{"compound": "Ti4CuAl3", "space_group": "Pmma", "method": "DFT (r2SCAN)", "states at the Fermi level per eV per atom of its element (Ti 3d)": 0.75, "states at the Fermi level per eV per atom of its element (Cu 3d)": 0.13, "states at the Fermi level per eV per atom of its element (Al 3p)": 0.20}
{"compound": "MnTi(PO₄)₂", "space_group": "R3", "method": "hybrid DFT (HSE06)", "sizes of the largest moments within atomic spheres (Mn) [μB]": 4.37}
{"compound": "Pb2O(SO4)", "space_group": "C2/m", "method": "DFT (r2SCAN)", "electrons per atom (filled shells, O 2p)": 4.9, "band centre from the valence band top (filled shells, O 2p) [eV]": -3.03}
{"compound": "Y₂NiGa₈", "space_group": "P4/mmm", "method": "DFT (r2SCAN)", "permittivity at 633 nm (ε1)": -5.9, "permittivity at 633 nm (ε2)": 30}
{"compound": "Nb2Pt9Al", "space_group": "P4/mmm", "method": "DFT (r2SCAN)", "colour CIELAB (L*)": 81, "colour CIELAB (a*)": 0.00, "colour CIELAB (b*)": -4, "colour CIELAB (C*)": 4}
{"compound": "Na₃CeY₃Se₈", "space_group": "R3̄m", "method": "r²SCAN+rVV10", "volume [Å³ per atom]": 26.9}
{"compound": "Ag4Zn5Ga", "space_group": "P4/mmm", "method": "DFT (r2SCAN)", "states at the Fermi level per eV per atom of its element (Ag 4d)": 0.040, "states at the Fermi level per eV per atom of its element (Zn 3d)": 0.006, "states at the Fermi level per eV per atom of its element (Ga 4s)": 0.15, "states at the Fermi level per eV per atom of its element (Ga 4p)": 0.28}
{"compound": "Ti2RuGa2", "space_group": "P4/mbm", "method": "DFT (r2SCAN)", "mean Bader charge (Ti) [e]": 1.35, "mean Bader charge (Ru) [e]": -0.99, "mean Bader charge (Ga) [e]": -0.86}
{"compound": "Li₃Cr₃TiO₈", "space_group": "R3̄m", "method": "r²SCAN+U", "magnetic moment [μB per atom]": 0.00}
{"compound": "Tl₂HfBr₅Cl", "space_group": "I4mm", "method": "r²SCAN+rVV10", "mean Bader charge (Tl) [e]": 0.77, "mean Bader charge (Hf) [e]": 2.35, "mean Bader charge (Br) [e]": -0.64, "mean Bader charge (Cl) [e]": -0.69}
{"compound": "Cs₂TcICl₅", "space_group": "I4mm", "method": "hybrid DFT (HSE06)", "computed band gap [eV]": 2.62}
{"compound": "MnIr3", "space_group": "C2/m", "method": "DFT (r2SCAN)", "mean Bader charge (Mn) [e]": 0.93, "mean Bader charge (Ir) [e]": -0.31}
{"compound": "Cs2PuCl4F2", "space_group": "C2/m", "method": "r²SCAN+rVV10", "formation energy [eV per atom]": -2.76}
{"compound": "Mn₄AuGeN₂", "space_group": "P6̄m2", "method": "DFT (r2SCAN)", "mean Bader basin volume (Mn) [Å³]": 10.0, "mean Bader basin volume (Au) [Å³]": 21.0, "mean Bader basin volume (Ge) [Å³]": 18.6, "mean Bader basin volume (N) [Å³]": 10.8}
{"compound": "LaAcS₄", "space_group": "Cm", "method": "hybrid DFT (HSE06)", "computed least direct gap [eV]": 3.54, "computed band gap with spin-orbit coupling [eV]": 2.96, "computed least direct gap with spin-orbit coupling [eV]": 3.50}
{"compound": "dysprosium trihydride (DyH₃)", "space_group": "P3̄c1", "method": "hybrid DFT (HSE06)", "remark": "4f levels left out", "computed least direct gap [eV]": 0.22}
{"compound": "YPt₂Zn", "space_group": "Pnma", "method": "DFT (r2SCAN)", "mean interband ε2 from 800 to 2500 nm": 30}
{"compound": "RbTlS", "space_group": "P3m1", "method": "r²SCAN+rVV10", "field gradient Vzz (Rb) [×10²¹ V/m²]": -2.17, "field gradient's asymmetry (Rb)": 0.00, "quadrupole coupling size (Rb) [MHz]": 7.02, "highest NQR line (Rb) [MHz]": 3.51, "field gradient Vzz (Tl) [×10²¹ V/m²]": -13.4, "field gradient's asymmetry (Tl)": 0.00}
{"compound": "Hf6RhSe2", "space_group": "P-62m", "method": "DFT (r2SCAN)", "shear modulus [GPa]": 67.5, "Young's modulus [GPa]": 174, "Poisson ratio": 0.29, "density [g/cm³]": 12.8, "hydrostatic bulk modulus [GPa]": 140, "universal anisotropy index": 0.19}
{"compound": "Cs₃CaHg₂Cl₉", "space_group": "P3̄m1", "method": "r²SCAN+rVV10 shifted to the HSE06 gap", "refractive index at 589 nm (across c)": 1.93, "refractive index at 589 nm (along c)": 1.89}
{"compound": "monoclinic cesium tin chloride", "space_group": "P2₁/c", "method": "r²SCAN with spin–orbit coupling", "valence spin splitting [meV]": 0.00, "valence spin splitting coefficient α [eV Å]": 0.00, "conduction spin splitting [meV]": 0.00, "conduction spin splitting coefficient α [eV Å]": 0.00}
{"compound": "Sc₂ZrPt", "space_group": "Cmcm", "method": "DFT (r2SCAN)", "mean Bader basin volume (Sc) [Å³]": 13.2, "mean Bader basin volume (Zr) [Å³]": 26.9, "mean Bader basin volume (Pt) [Å³]": 32.7}
{"compound": "FeMoF₅", "space_group": "C2/c", "method": "r²SCAN+U", "nearest neighbours (Fe–F) [Å]": 1.93, "nearest neighbours (Mo–F) [Å]": 2.05}
{"compound": "BaYON", "space_group": "Pca2₁", "method": "DFT (r2SCAN)", "shear modulus [GPa]": 19.6, "Young's modulus [GPa]": 53.9, "Poisson ratio": 0.38, "density [g/cm³]": 5.07, "hydrostatic bulk modulus [GPa]": 63.9, "universal anisotropy index": 3.2}